At the rev-vdW-DF2 level, monoclinic AlP₂N₃ (C2/m) (-1% biaxial strain in the (001) plane) shows an energy relative to the unstrained cell of 0.663 meV/atom and a mean in-plane stress, positive in tension of -0.251 GPa.
At the Buckingham (force field) level, TiO₂(B) (+2.4% biaxial strain in the (001) plane) shows an energy relative to the unstrained cell of 15.17 meV/atom and a mean in-plane stress, positive in tension of 8.030 GPa.
According to LDA, SnOS (P213) (+3% uniaxial strain along [110]) has an energy relative to the unstrained cell of 1.972 meV/atom and a uniaxial stress, positive in tension of 1.357 GPa.
According to rev-vdW-DF2, rock-salt PbTe (Fm-3m) (-1.5% biaxial strain in the (110) plane, other dimensions held) has an energy relative to the unstrained cell of 4.947 meV/atom and a mean in-plane stress, positive in tension of -1.517 GPa.
At the SevenNet-0 (machine-learned potential) level, tetragonal Cs₂RbTaO₈ (I4̄2m) (+1% biaxial strain in the (001) plane) shows an energy relative to the unstrained cell of 0.582 meV/atom and a mean in-plane stress, positive in tension of 0.491 GPa.
According to PET-OMAD-S+D3(BJ) (machine-learned potential), Ga2TeSe (P-6m2) (+2% uniaxial strain along [11-20]) has an energy relative to the unstrained cell of 2.196 meV/atom and a uniaxial stress, positive in tension of 1.369 GPa.
According to SevenNet-0 (machine-learned potential), L21 Ni₂MnGa (-0.75% uniaxial strain along [111]) has an energy relative to the unstrained cell of 0.390 meV/atom and a uniaxial stress, positive in tension of -1.391 GPa.
According to GFN1-xTB (tight binding), rhombohedral ordered Sn₀.₃Ge₀.₆Si₀.₁ (R3m) (+0.5% biaxial strain in the (0001) plane) has an energy relative to the unstrained cell of 0.467 meV/atom and a mean in-plane stress, positive in tension of 0.563 GPa.
At the PET-OMAD-S (machine-learned potential) level, FePdSi4 (R-3m) (-0.75% biaxial strain in the (0001) plane) shows an energy relative to the unstrained cell of 0.839 meV/atom and a mean in-plane stress, positive in tension of -1.347 GPa.
At the MACE-MPA-0+D3(BJ) (machine-learned potential) level, orthorhombic Mg₇SiN₆ (Ibam) (-1.6% biaxial strain in the (001) plane) shows an energy relative to the unstrained cell of 4.422 meV/atom and a mean in-plane stress, positive in tension of -4.038 GPa.
According to PBE, SnGeO4 (Cmmm) (+1.6% uniaxial strain along [100]) has an energy relative to the unstrained cell of 2.485 meV/atom and a uniaxial stress, positive in tension of 4.753 GPa.
According to MACE-MPA-0 (machine-learned potential), FePt4Co3 (P-4m2) (+1.5% biaxial strain in the (001) plane) has an energy relative to the unstrained cell of 5.256 meV/atom and a mean in-plane stress, positive in tension of 3.936 GPa.
According to MEAM (force field), hexagonal AlN (P6₃/mmc) (+0.75% uniaxial strain along [11-20]) has an energy relative to the unstrained cell of 0.662 meV/atom and a uniaxial stress, positive in tension of 3.123 GPa.
At the revPBE level, zinc blende InAs (F4̄3m) (+2% biaxial strain in the (001) plane) shows an energy relative to the unstrained cell of 4.328 meV/atom and a mean in-plane stress, positive in tension of 1.218 GPa.
At the PET-MAD-S 1.6+D3(BJ) (machine-learned potential) level, monoclinic ordered Ga₀.₅Al₁.₅O₃ (Cm) (+2% uniaxial strain along [100]) shows an energy relative to the unstrained cell of 2.361 meV/atom and a uniaxial stress, positive in tension of 3.946 GPa.
At the PET-OMat-S (machine-learned potential) level, monoclinic ordered In₀.₅Ga₀.₅P₀.₂₅As₀.₇₅ (Pm) (-1.2% biaxial strain in the (001) plane) shows an energy relative to the unstrained cell of 2.695 meV/atom and a mean in-plane stress, positive in tension of -1.404 GPa.
At the rigid-ion Morse (force field) level, SnSiO4 (P21) (+1% biaxial strain in the (010) plane) (remark: doubtful: it relaxed to a cell whose proportions differ from the given one's by over 8%) shows an energy relative to the unstrained cell of 0.383 meV/atom and a mean in-plane stress, positive in tension of 0.390 GPa.
According to LDA, a free-standing 2D crystal of Sb₂S₃ (-2% uniaxial strain in its plane, at right angles to a shortest lattice vector) has an energy relative to the unstrained cell of 0.522 meV/atom and a uniaxial stress, positive in tension of -0.190 N/m.
According to PET-OMat-S (machine-learned potential), rhombohedral Bi₂RuFeO₆ (R3) (+2% biaxial strain in the (0001) plane) has an energy relative to the unstrained cell of 6.844 meV/atom and a mean in-plane stress, positive in tension of 4.129 GPa.
At the PBE level, LiAgClBr (P4/mmm) (-1.2% biaxial strain in the (100) plane) shows an energy relative to the unstrained cell of 1.208 meV/atom and a mean in-plane stress, positive in tension of -0.618 GPa.
According to CHGNet 0.3.0 (machine-learned potential), orthorhombic BaFe₂S₃ (Cmcm) (+4.5% shear strain between [100] and [001]) has an energy relative to the unstrained cell of 1.607 meV/atom and a shear stress of 0.554 GPa.
At the MACE-MPA-0 (machine-learned potential) level, trigonal AgCu₂Sb (P3m1) (-0.75% uniaxial strain along [11-20]) shows an energy relative to the unstrained cell of 0.089 meV/atom and a uniaxial stress, positive in tension of -0.214 GPa.
According to PET-OMat-S (machine-learned potential), hexagonal Ti₃Co₃Ge₂Si (P6̄) (+1.5% shear strain between [11-20] and [1-100]) has an energy relative to the unstrained cell of 0.726 meV/atom and a shear stress of 1.154 GPa.
At the r²SCAN level, In2TeS (Fmmm) (+3% biaxial strain in the (010) plane, other dimensions held) shows an energy relative to the unstrained cell of 10.70 meV/atom and a mean in-plane stress, positive in tension of 1.814 GPa.